DFT results

At the transition-state theory on ωB97M-V//r2SCAN+rVV10 level, the reaction O-H* + Ru(EtCp)(dmpd) → O-Ru(EtCp)* + Hdmpd (Ru(EtCp)(dmpd) = (2,4-dimethylpentadienyl)(ethylcyclopentadienyl)ruthenium) on amorphous SiO2 with 4.1 OH per nm² (1.45 nm² cell, gas at 10 Pa) (remark: not checked against measurements; one patch of a glass that a learned potential made; the slab has a lower form) shows a Arrhenius activation energy of desorption of the gaseous product (250 °C) of 1.54 eV and a log10 of the rate constant of desorption of the gaseous product in s⁻¹ (250 °C) of 4.8.